First-principles data

[DFT-r2SCAN] Cu (#225), interstitial C paired with Zr substituting for Cu, 108-site cell, d_pair = 4.10 Å, 1 host neighbor in common, CN(C–Cu) = 6 (remark: not checked against measurements): binding energy (positive for attraction) = -0.011 eV